## beta-Ga2O3 (C2/m) containing 1.6×10²¹ arsenic atoms per cubic centimeter in place of 4.17% of its gallium atoms, periodic array of neutral dopants, site beside 6 O, at the undoped r2SCAN lattice, site symmetry m, no spin-orbit coupling
LAK on r²SCAN geometries results
remark: not checked against measurements; another form is close in energy, and other methods may prefer it; the conduction band edge is ill-defined
ΔE of the lowest split CBM level (doped minus undoped): -1.740 eV
spectral weight of the lowest level of the split conduction band edge: 25 %
energy shift on doping of the second-lowest component of the split conduction band minimum: 0.389 eV
spectral weight (split conduction band edge, 2nd-lowest level): 74 %